Simulation summary

SiO2 on the {0001} faces of 4H-SiC (structural model 4), C atom (bonded to 1 C at 1.64 Å and 3 Si at 1.90 to 1.92 Å; 3.2 Å from the defect's centre; 1.3 Å into the 4H-SiC from the interface at the Si face (0001) of 4H-SiC) at a regular C-C bond with added 2 H (charge +2; 0.1 Å into the 4H-SiC from the interface at the Si face (0001) of 4H-SiC) in a stack by HSE06 (remark: one small model of the interface; a bond of the stack has broken; the named bond stays whole, and another breaks) → IAO-derived net atomic charge q(C) in the ground state -0.80 e